Simulation summary

* RP Sr5Hf4O13, stress-free: DFT (LDA) (remark: not checked against measurements) energy relative to 4 perovskite SrHfO3 + 1 rock-salt SrO 109.8 meV per formula unit